DFT results

B3LYP-D4/C-PCM gives the first transition state in the aqueous cleavage of the Ti-O bond of Ti(OSiH3)2(OH)-OSiH3 (a cluster model of a silicate of Ti) by H3PO4 (3 further explicit waters, etchant at 1 mol/L, a path on which the metal first binds the new group; at this point: Ti-O forms) an internuclear distance of the scissile Ti–O bond to the leaving group of 1.861 Å, an imaginary frequency (absolute value) of 61 cm⁻¹, an interatomic distance r(Ti-O) for the developing bond of 3.040 Å and an angle of the bond being formed to the leaving-group bond of 81 degrees.